Task: estimate the HSE06 on r2SCAN geometries result for an O atom (bonded to 2 In and 2 Zn; 3.65 Å from the defect) at an O vacancy (charge +2; the missing O was bonded to 3 In and 1 Ga; nearest metals Ga at 2.2 Å, In at 2.3 Å, In at 2.4 Å, In at 2.5 Å and Zn at 3.2 Å) in amorphous mixed oxide of indium, gallium and zinc in the atomic proportions 3:1:2 (remark: such values missed their lab check; a learned potential made the glass).
Answer: quadrupole coupling C_Q of ¹⁷O 2.66 MHz

Q: What does r2SCAN+rVV10 give for a free-standing (011) slab of polar orthorhombic (Pca21) Hf0.5Zr0.5O2 with 8 cation layers (polar axis c, Hf and Zr in alternate planes, at +1.5% biaxial strain, with 1 × (OH⁻ added on the positive face and H⁺ added on the negative face) per 39 Å² cell) (remark: not checked against measurements)?
A: The mean bond length in cation layer 7 (counted from the polarization's positive face) is 2.154 Å and the mean bond length in cation layer 8 (counted from the polarization's positive face) is 2.093 Å.

Task: estimate the HISS result for interstitial O in amorphous In-Ga-Zn oxide (In:Ga:Zn = 4:2:3) (at a site where it rests at charge 0 as a peroxide ion, with O bonded to In at 2.12 Å, In at 2.20 Å, In at 2.55 Å, and O bonded to Zn at 1.94 Å, In at 2.18 Å, Ga at 2.23 Å, Fermi level at the conduction band minimum, against ½O2) (remark: a learned potential made the glass; not checked against measurements, and a related check on crystals missed; one site in one model; includes a lasting rearrangement of the glass).
Answer: formation energy (charge -2) -1.72 eV

Q: What does rev-vdW-DF2 give for the band of the O-H stretch of OH bonded to Hf (one mode per cell) at the reacting site before the step O-H* + MoO2Cl2 → O-MoO2Cl* + HCl on hydroxylated m-HfO2(-111) with 2.3 terminal and 2.3 bridging OH groups per nm² (1.3 nm² supercell) (remark: not checked against measurements)?
A: The infrared intensity (per cell, field normal to the surface) is 12 km/mol.

Q: What does r2SCAN on r2SCAN+rVV10 geometries give for a free-standing (011) slab of polar orthorhombic (Pca21) ZrO2 with 12 cation layers (Ps along c, 1 × (OH⁻ on the + face, H⁺ on the − face) adsorbed per cell of area 38 Å²) (remark: not checked against measurements)?
A: The surface energy (mean of both faces, relative to the crystal and free H2O at 0 K) is 1.13 J/m², the energy relative to the bulk monoclinic (P21/c) phase and free H2O at 0 K is 272.4 meV per cation and the energy of the crystal that it was cut from relative to the bulk monoclinic (P21/c) phase is 50.0 meV per cation.

Q: What does harmonic transition-state theory on r2SCAN+rVV10//rev-vdW-DF2 give for breakdown of Rh(C2H5)F5 already adsorbed on rhodium (111) into RhF5* and C2H5* (remark: the same calculation in rev-vdW-DF2 missed its lab check on barriers; may be too high, as its change with spin is borrowed; a much lower path may exist; the slab's lower magnetic state isn't used)?
A: The log10 of the backward rate constant in s⁻¹ (300 °C, per site at unit coverages) is -4.2.

Task: estimate the optB88-vdW//rev-vdW-DF2 result for C2H4* → 2 CH2* on Ir(111) (remark: the same calculation in rev-vdW-DF2 missed its lab check).
Answer: activation barrier from the adsorbed reactant 1.52 eV and energy of the transition state relative to the gas-phase reactant 0.17 eV

Q: What does scalar-relativistic CCSD(T) give for an isolated neutral He–Si atom pair (zero of energy at infinitely separated atoms, lowest electronic state obtained) (remark: not checked against measurements)?
A: The interaction energy (0.05 Å apart) is 5836.2 eV, the interaction energy (0.07 Å apart) is 3752.3 eV, the interaction energy (0.1 Å apart) is 2258.2 eV, the interaction energy (0.125 Å apart) is 1595.8 eV, the interaction energy (0.15 Å apart) is 1178.0 eV and the interaction energy (0.2 Å apart) is 705.7 eV.